Simulation summary

Task: estimate the r²SCAN result for the 24 In atoms in amorphous phase of In-Ga-Zn-O with 2:1:3 cation stoichiometry (quenched, defect-free, sample ID 1) (remark: not checked against measurements; a learned potential made the glass).
Answer: initial-state σ(ΔE_B) of In 1s across atoms 0.32 eV, most negative deviation of the initial-state indium 1s binding energy from its mean -0.93 eV and highest In 1s binding energy shift from the atoms' average in the initial-state approximation 0.60 eV

Q: What does RPBE//r2SCAN+rVV10 give for the removal of one surface atom as H2O(g) on hydroxylated low-quartz SiO₂(0001) with 9.7 × 10^14 cm⁻² geminal silanols, after adsorbing 0.7 × 10^14 cm⁻² HCl (simulation cell with a 1.44 nm² cross-section parallel to the surface) (remark: not checked against measurements; an upper bound)?
A: The minimum removal energy over the sites sampled, any ligands coming from the surface is 0.61 eV.

Q: What does LAK on r2SCAN geometries give for an O atom (of a hydroxyl; neighbours In at 2.02 Å (which has 4 O), In at 2.12 Å (5 O); H at 0.996 Å; 1.0 Å from the defect) at interstitial H (charge +1; as a hydroxyl; nearest metals Zn at 2.4 Å, In at 2.5 Å, In at 2.7 Å, In at 2.7 Å and Zn at 3.6 Å) in low-density amorphous InGaZnO₄ (5.24 g/cm³) (remark: such values missed their lab check; a learned potential made the glass)?
A: The ¹⁷O quadrupole coupling constant (C_Q) is 6.62 MHz and the asymmetry parameter η of the electric field gradient tensor is 0.43.

Task: estimate the r2SCAN + T-matrix and Boltzmann transport result for interstitial H in β-Si3N4 (P63/m) (charge +1, no free-carrier scattering, 1e20 defects/cm³, averaged over directions) (remark: this method missed its lab check on dopants that give free carriers; the defect's scattering is probably a little low; this method makes the pure crystal's conductivity far too high; a defect's relative effect may be much too large).
Answer: decrease in the lattice contribution to the thermal conductivity at room temperature 14 %

Q: What does ωB97M-V//ωB97X-D3(BJ) give for the gas-phase abstraction WH2Cp2 + NH2 → WHCp2 + NH3 (remark: this method missed its lab check on transition metals' reaction enthalpies; strong spin-orbit coupling is left out)?
A: The Δ_rH(298 K) is -144.3 kJ/mol, the free enthalpy of reaction Δ_rG at 100 °C and 1 bar is -147.1 kJ/mol, the free enthalpy of reaction Δ_rG at 200 °C and 1 bar is -147.5 kJ/mol, the free enthalpy of reaction Δ_rG at 300 °C and 1 bar is -147.8 kJ/mol and the free enthalpy of reaction Δ_rG at 400 °C and 1 bar is -147.9 kJ/mol.

Q: What does r²SCAN give for Re incorporated on the Al sublattice in aluminium nitride (zero net charge)?
A: The d_Re–N (3 nearest N) is 2.00 angstrom, the longitudinal force constant Φ_L(Re–N) for the 3 N atoms nearest to Re is 16.5 eV/Å², the distance between Re and its 4th closest N neighbour is 2.24 angstrom and the spring constant along the line from rhenium to the 4th closest nitrogen atom is 5.6 eV/Å².

Task: estimate the DD-PBE0 on HSE06 geometries result for a complex of interstitial O and Si incorporated on the In sublattice in c-diindium trioxide (charge 0, spin 1/2, on the In site with 6 O at a mean 2.19 Å, about C1 symmetry, nucleus: O with 1 Si at 1.68 Å and 3 In at 2.15 to 2.36 Å, 4.56 Å from the atom with the most spin) (remark: this charge is never the stable one).
Answer: ¹⁷O A_iso -9.18 MHz, ¹⁷O axial hyperfine parameter b with A∥ = a + 2b -4.01 MHz, electric quadrupole interaction constant eQV_zz/h of O-17 -2.21 MHz and spin density integrated over the atom's Voronoi cell 0.022 electrons

Q: What does LDA give for wurtzite-type GaN with yttrium substituted on 25% of the cation sites (σ = 0, Ga₃₆Y₁₂N₄₈ SQS (one configuration), homogeneous P reversal, wurtzite → h-BN-like → inverted wurtzite) (remark: not checked against measurements)?
A: The transition-state energy for polarization switching, relative to the initial polar state is 294.0 meV per formula unit and the end-point energy difference of the switching path (final minus initial) at fixed dopant arrangement is 9.2 meV per formula unit.

Q: What does PBEsol ΔSCF on r2SCAN+rVV10 geometries give for a surface Si atom (bonded to 3 Si, and to C and Al of the adsorbate; 0.4 Å below the adsorbate-free surface's top heavy atom) beside intact adsorbed AlHMe2 on pristine p(2×2)-reconstructed Si(100) with buckled dimers (adsorbed at an areal density of 0.85/nm²) (remark: its lab check passed, but had no case like this; at best metastable, as a reacted form is lower)?
A: The Si 2p3/2 core-electron binding energy (CEBE) from the adsorbate-free substrate's vacuum level on a scale anchored to one measured line is 105.07 eV and the ΔBE(Si 2p3/2) vs. the substrate peak is 0.73 eV.

Q: What does CCSD(T)//ωB97X-D3(BJ) give for the gas-phase dissociative electron attachment e⁻ + AsHPh → AsPh + H⁻ (remark: not checked against measurements)?
A: The thermochemical threshold at 0 K is 2.17 eV.

Q: What does r²SCAN give for wurtzite-type GaN with lanthanum substituted on 33.3% of the cation sites ((0001) thin film under 0% biaxial strain, one quasirandom Ga₃₂La₁₆N₄₈ supercell) (remark: not checked against measurements)?
A: The piezoelectrically stiffened longitudinal sound velocity along the c axis is 5.86 km s⁻¹.

Task: estimate the r2SCAN+rVV10 result for a Pca2_1 ZrO₂ (111) slab in vacuum (5 cation layers) (polar axis along c, 2 O replaced by NH on each surface per 46 Å² cell) (remark: not checked against measurements).
Answer: effective coordination number CN_eff for cation plane 1, starting from the surface with positive polarization charge 5.6, effective coordination number CN_eff for cation plane 2, starting from the surface with positive polarization charge 6.6, effective coordination number CN_eff for cation plane 3, starting from the surface with positive polarization charge 6.6, effective coordination number CN_eff for cation plane 4, starting from the surface with positive polarization charge 6.6 and effective coordination number CN_eff for cation plane 5, starting from the surface with positive polarization charge 5.9

Q: What does rev-vdW-DF2//r2SCAN+rVV10 give for Si₂Cl₆ adsorbed on fluorinated monoclinic HfO₂(001) with 7.6 bridging F per nm² (adsorbed without dissociation, 0.95/nm²) (remark: not checked against measurements; partly dissociated, with a bond stretched by over 18%; one of several forms of this termination; the surface is metastable, as it has a lower form)?
A: The energy of adsorption, negative when adsorption is favorable is -1.64 eV.

Q: What does PBE0-D3(BJ)//ωB97X-D3(BJ) give for the gas-phase dissociative ionization e⁻ + GaMe(OH) → Ga(OH) + CH3⁺ + 2 e⁻ (remark: not checked against measurements)?
A: The thermochemical threshold at 0 K is 10.95 eV.

Task: estimate the PBEsol ΔSCF on r2SCAN+rVV10 geometries result for a Cr atom (in C5CrO5; bonded to 5 C, and to Si and Ni of the surface) of reacted Cr(CO)6 (split into C5CrO5 (on Ni and Si) and CO (on Ni)) on clean NiSi(010) surface (indexed in Pnma with b as the shortest axis) (adsorbed at an areal density of 0.89/nm²) (remark: its lab check passed, but had no case like this; the thin slab distorts; the surface is metastable, as it has a lower form; its calibration, in a metal, may not carry over; other products may be lower; less sure for a transition metal in a compound).
Answer: Cr 2p3/2 core-level binding energy (CLBE, Fermi-level reference, aligned to one measured peak) 574.58 eV

Q: What does r2SCAN on HSE06 geometries give for N on O's site next to N on O's site in α-Al2O3 (R-3c) (charge +2, spin 1, about C1 symmetry, nucleus: Al with 5 O at 1.84 to 1.97 Å and 1 N at 2.05 Å, 2.05 Å from the atom with the most spin) (remark: the isotropic part lacks core polarization)?
A: The ²⁷Al isotropic hyperfine coupling constant is 21.3 MHz and the ²⁷Al anisotropic hyperfine constant b (A∥ = a + 2b) is 3.64 MHz.

Task: estimate the a mean-field microkinetic model on RPBE//rev-vdW-DF2 (worse than guessing on published processes) result for Ru deposition on the (101̄5) face of Ru via thermal ALD half-cycles of Ru(acac)3 and N₂H₄ (doses: 10 Pa for 2 s then 100 Pa for 10 s, with 5 s purges, acac: acetylacetonate) (remark: this model missed its lab check; every site acts as a step edge in the model; the precursor already loosens a ligand as it lands; the model has no sink for the precursor's carbon, so any that stays limits growth; self-limited growth).
Answer: net Ru loading per cycle at T = 400 °C 0.33 atoms/nm²

Q: What does B2GP-PLYP-D3(BJ)//ωB97X-D3(BJ) give for gaseous BCl3(thf) (name: trichloro(tetrahydrofuran)boron) (remark: not checked against measurements)?
A: The ionization energy without geometry relaxation is 10.24 eV, the adiabatic ionization potential is 9.58 eV, the adiabatic EA with rearrangement of the anion is 1.59 eV and the vertical photodetachment energy of the anion in its rearranged form is 4.67 eV.

Task: estimate the RPBE//r2SCAN+rVV10 result for the reaction BH3(g) + Cl* → BH2* + HCl(g) (exchange with a surface group; the two bonds swap partners) at a surface Ge atom next to Si on Cl-saturated Si(001)-(2×1) surface (calculated in a cell of 2.36 square nanometers) (remark: not checked against measurements).
Answer: binding energy of the reactant to the surface (negative if bound) 0.13 eV, reaction energy after byproduct desorption, relative to the separated reactants 0.33 eV, reaction energy from isolated reactants to adsorbed products (before desorption) 0.45 eV and desorption energy E_des of the gaseous product -0.12 eV

Q: What does scalar-relativistic ωB97M-V give for an isolated system of one neutral iodine atom and one neutral lutetium atom (lowest state found, referenced to the free atoms) (remark: not checked against measurements)?
A: The E_int at R = 0.4 Å is 8217.1 eV, the E_int at R = 0.45 Å is 5647.5 eV, the E_int at R = 0.5 Å is 4007.2 eV, the E_int at R = 0.6 Å is 2173.1 eV, the E_int at R = 0.7 Å is 1240.3 eV and the E_int at R = 0.8 Å is 732.3 eV.

Q: What does a collision-limit estimate on ωB97M-V//PBE0-D3(BJ) give for the gas-phase reaction MnCp(CO)2(CNMe) → MnCp(CO)2 + CNMe (CNMe: methyl isocyanide) (remark: not checked against measurements; unsure, as CCSD(T) disagrees; a ground state's spin is unsure)?
A: The upper-bound log10 k(p→∞) at 200 °C, with k in s⁻¹ is -0.2, the upper-bound log10 k(p→∞) at 300 °C, with k in s⁻¹ is 3.2 and the upper-bound log10 k(p→∞) at 400 °C, with k in s⁻¹ is 5.6.

Task: estimate the ωB97M-V//ωB97X-D3(BJ) result for the gas-phase dissociation HfCpBr3⁻ → HfCpBr2⁻ + Br (remark: not checked against measurements; a ground state's spin is unsure).
Answer: energy change on dissociation at 0 K 4.43 eV

Task: estimate the r2SCAN+rVV10//rev-vdW-DF2 result for the CH₃C(O)CHCCH₂ adsorbate on the Al/Ir-terminated IrAl(110) facet (remark: the same calculation in rev-vdW-DF2 missed its lab check).
Answer: E_ad (negative = bound) -3.01 eV and formation energy (gas-phase references: CH₄, H₂O, H₂) 5.11 eV

Task: estimate the B2GP-PLYP-D3(BJ)//ωB97X-D3(BJ) result for the gas-phase dissociative electron attachment e⁻ + CH2FCN → CH2CN + F⁻ (parent molecule: fluoroacetonitrile) (remark: not checked against measurements).
Answer: thermochemical threshold at 0 K 0.80 eV